Formula  System  Method  Remark  ¹⁷O quadrupole coupling constant (C_Q) [MHz]
underdense amorphous InGaZnO4 of density 5.24 g/cm³  O atom (bonded to 2 In, 1 Ga and 1 Zn at 1.93 to 2.27 Å), defect-free, melt-quenched sample 2  HSE06 on r2SCAN geometries  such values missed their lab check; a learned potential made the glass  2.87